Computed values

At the PBEsol level, tetragonal RuCoNiCu (space group No. 119) shows a density of states within about 0.2 eV of the Fermi level of 1.390 states/eV per atom and a mean Fermi velocity of 2.079 10⁵ m/s.
According to r²SCAN, the (11-20) face of rhombohedral CoAuIn4 (space group No. 166) (4.5 Å film) has a work function of 4.12 eV.
According to PBEsol, the (110) face of cubic LiBeIrCu (space group No. 216) (3.9 Å film) has a mean distance to the nearest neighbour of 2.369 Å, a distance between the film's outermost nuclei of 3.589 Å and a shortest distance between two atoms of 2.252 Å.
At the PBEsol level, Al2BAs3 (space group P3m1) shows a computed widest gap near the Fermi level of 0.377 eV and a computed gap between filled and empty levels of 0.377 eV.
At the PBE level, the (11-20) face of rhombohedral K4ZnCSe (space group No. 160) (11.1 Å film) (remark: doubtful) shows a work function of 2.33 eV.
At the LDA level, a nanosheet of α-SnO (space group No. 129) (3 layers) shows an electron affinity of 4.26 eV. When SnO (P4/nmm) is measured, the electron affinity is 3.8 eV (printed film about 4 nm thick, UPS).
At the PBE level, orthorhombic TiNiGe2 (space group No. 31) shows a bulk modulus of 108 GPa.
According to PW91, a sheet of tetradymite-type Sb2SeTe2 (space group R-3m) (2 layers) has an electron affinity of 4.38 eV.
At the PBE0 level, Zn at the Hg position (next to 1 Se and 3 Te) in trigonal Hg2SeTe (space group No. 156) (1 in 18) shows a computed widest gap near the Fermi level of 0.927 eV and a computed gap between filled and empty levels of 0.927 eV.
According to PBEsol, orthorhombic Pd2GeSi (space group No. 26) has a density of 8.565 g/cm³, a mean distance to the nearest neighbour of 2.452 Å, a lattice constant a of 3.517 Å, a lattice constant b of 6.154 Å, a lattice constant c of 5.617 Å and a mean distance from Pd to its 10 nearest neighbours of 2.685 Å.
According to HSE06@PBE, the (311) face of cubic CaF2 (9.7 Å film) has an ionization potential of 9.17 eV. In the lab, CaF2 (Fm-3m) shows an ionisation energy of 11.96 eV (printed as work function, counted from valence band top).
At the MACE-MPA-0 (machine-learned potential) level, tetragonal NbW4 (space group No. 139) shows a formation energy of -0.05 eV/atom.